With RPBE ΔSCF on r2SCAN+rVV10 geometries, we obtain for a C atom (bonded to 3 H and N; one of 6 alike) of intact adsorbed Sb(NMe2)3 on bare Cu(111) (coverage 1.14 per nm²) (remark: its lab check passed, but had no case like this) a C 1s core-level binding energy relative to EF (calibrated against one experimental peak) of 284.96 eV.
With r2SCAN ΔSCF on r2SCAN+rVV10 geometries, we obtain for a C atom (in C3H9Si; bonded to 3 H and Si; C-Si 1.86 Å; one of 2 alike) of reacted SiHMe3 (split into C3H9Si (on Hf and O) and H (on Hf)) on clean (001)-oriented monoclinic HfO2 surface (coverage 0.95 per nm²) (remark: its lab check passed, but had no case like this; the surface is metastable, as it has a lower form; other products may be lower) a C 1s binding energy (referenced to the vacuum level of the adsorbate-free surface, calibrated to one measured line) of 289.64 eV.